Formula	Symmetry	Case	Functional	Result
Sr8Sn8HF31	P1	-	r²SCAN+rVV10	bulk modulus 31 GPa
Ti3WC4	P63/mmc	(10-12) surface	r²SCAN	work function 4.0 eV